Q: What does optB86b-vdW give for TiV3Ru8Ni4 intermetallic (space group I4/mmm)?
A: The DOS near E_F (about ±0.4 eV) is 0.877 states/eV per atom.

Q: What does HSE give for the (010) surface plane of Pd2In intermetallic (space group Pnma) (film 8.4 angstroms in thickness)?
A: The computed band gap is 0.00 eV.

Task: estimate the r²SCAN result for Rh2NiAl3 intermetallic (space group P2/m) (remark: doubtful: the cells may differ in a second way, such as a distortion that only some of them made, so their differences needn't come from the stated change).
Answer: unit-cell edge length a 4.209 Å and unit cell dimension c 6.501 Å

Q: What does r²SCAN give for the point defect Bi_Pb (site 2 of 7) in Pb7S3Se3Te (space group P1) (substitution level 1/14)?
A: The unit-cell edge length a is 4.370 Å, the b-axis length is 9.700 Å, the unit cell dimension c is 10.65 Å, the mean dopant-site bond length (CN = 6) is 2.965 Å and the relative change in volume per atom is -0.065 %.